Computed values

Q: What does DFT-PBEsol give for sulfur at the tellurium position in A15 Nb₃Te (substitution level 1/16)?
A: The N(E) within ~0.4 eV of EF is 0.535 states/eV per atom.

Task: estimate the DFT-PBEsol result for lithium at the platinum position in hexagonal Pt1 Te1 (P6₃/mmc) (substitution level 1/16).
Answer: N(E) within ~0.4 eV of EF 0.523 states/eV per atom

Task: estimate the DFT-r2SCAN result for rhombohedral Co6 Mo1 Ni3 Ti2 (R3m).
Answer: N(E) within ~0.4 eV of EF 0.853 states/eV per atom

Task: estimate the DFT-PBEsol result for AlB6P5As2 (Cm).
Answer: N(E) within ~0.4 eV of EF 0.147 states/eV per atom

Q: What does DFT-PBEsol give for IrSn2Pb2 (Pnc2)?
A: The N(E) within ~0.4 eV of EF is 0.424 states/eV per atom and the ΔH_mix relative to IrSn₄ (P4/nbm) and IrPb₄ (P4/nbm) is 13.82 meV per atom.

Q: What does HSE03 give for a neutral Ba vacancy in BaCuO2 (P4/mmm) (32-atom cell)?
A: The N(E) within ~0.4 eV of EF is 0.222 states/eV per atom.

Q: What does r²SCAN+D3(BJ)-ATM give for tetragonal Ba1 Cu2 Ga1 Se4 (I4̄2m)?
A: The N(E) within ~0.4 eV of EF is 0.378 states/eV per atom.

Task: estimate the DFT-HSE06 result for Ca2Nb2SnGe (Cmcm).
Answer: N(E) within ~0.4 eV of EF 0.507 states/eV per atom

Task: estimate the r²SCAN+D3(BJ)-ATM result for copper at the zinc position in hexagonal Ge1 Y1 Zn1 (P6₃/mmc) (substitution level 1/12).
Answer: N(E) within ~0.4 eV of EF 0.218 states/eV per atom

Task: estimate the DFT-PBEsol result for iron at the manganese position in τ-MnAl (substitution level 1/16) (remark: doubtful: it relaxed to a cell whose proportions differ from the given one's by over 8%).
Answer: N(E) within ~0.4 eV of EF 0.603 states/eV per atom, electron spin polarization in an energy window around EF -43.33 %, net μ_spin per cell 35.29 Bohr magnetons and largest on-site spin moment 2.318 Bohr magnetons

Task: estimate the DFT-HSE06 result for zinc at the platinum position in monoclinic Pt1 Ru1 (C2/m) (substitution level 1/18).
Answer: N(E) within ~0.4 eV of EF 0.706 states/eV per atom

Q: What does DFT-HSE06 give for monoclinic Ag3 Au1 Sb4 Te4 (Cm) (remark: doubtful: it relaxed to a cell whose proportions differ from the given one's by over 8%)?
A: The N(E) within ~0.4 eV of EF is 0.142 states/eV per atom and the ΔH_mix relative to AgSbTe (C2/m) and AuSbTe (C2/m) is 8.757 meV per atom.

Task: estimate the r²SCAN+D3(BJ) result for monoclinic Hf2 Se7 Ta2 Te1 (Pm).
Answer: N(E) within ~0.4 eV of EF 0.359 states/eV per atom

Task: estimate the DFT-PBEsol result for tetragonal Al2 Ti3 W1 (P4/mmm).
Answer: N(E) within ~0.4 eV of EF 0.726 states/eV per atom

Task: estimate the vdW-DF3-opt1 result for Ti12Al2SnPb (P3m1).
Answer: N(E) within ~0.4 eV of EF 1.144 states/eV per atom

Q: What does DFT-r2SCAN give for trigonal Ba3 O9 Sc1 Ta2 (P3̄m1)?
A: The N(E) within ~0.4 eV of EF is 0.196 states/eV per atom.